DFT results

| Formula | Case | Theory | Remark | log10 of the reactive uptake coefficient at 300 °C, excluding site blocking by the layer |
|---|---|---|---|---|
| reaction Ru(Me-amd)2(CO)2* → Ru(CH3NC(CH3)NCH2)(Me-amd)(CO)2* + H* on Ru(0001) precovered with 10.1 H per nm² | 1.59 nm² cell, Me-amd: N,N'-dimethylacetamidinate | harmonic transition-state theory on optB88-vdW//rev-vdW-DF2 | the same calculation in rev-vdW-DF2 missed its lab check on clean surfaces' barriers; the search may have missed a lower arrangement of the layer; any barrier to entering the layer is left out; may be too fast, as any rise to the separated fragments isn't counted | 0.0 |
| BH3* → BH2* + H* on Mo(110) precovered with 8.0 O/nm² | 1.12 nm² surface supercell | harmonic transition-state theory on RPBE//rev-vdW-DF2 | any barrier to entering the layer is left out | 0.0 |
| reaction Cu(acac)2* → Cu(CH3C(O)CHC(CH2)O)(acac)* + H* on Al-terminated θ-CuAl2(001) precovered with 2.7 C2H5 per nm² | 1.83 nm² cell, acac: acetylacetonate | harmonic transition-state theory on optB88-vdW//rev-vdW-DF2 | the same calculation in rev-vdW-DF2 missed its lab check on clean surfaces' barriers; the surface itself rearranges; may be too fast, as any rise to the separated fragments isn't counted | 0.0 |
| the reaction RhCl(CO)2* → RhCl(CO)* + CO* on Rh(111) precovered with 6.0 Cl per nm² | 1.01 nm² cell | harmonic transition-state theory on RPBE//rev-vdW-DF2 | any barrier to entering the layer is left out; may be too fast, as any rise to the separated fragments isn't counted | -6.2 |
| reaction Ir(MeCp)(chd)* → Ir(cyclo[CH2CHCHCHCHCH])(MeCp)* + H* on Ir(111) precovered with 5.0 O per nm² | 1.61 nm² cell, chd: 1,3-cyclohexadiene | harmonic transition-state theory on r2SCAN+rVV10//rev-vdW-DF2 | the same calculation in rev-vdW-DF2 missed its lab check on clean surfaces' barriers; any barrier to entering the layer is left out; may be too fast, as any rise to the separated fragments isn't counted | 0.0 |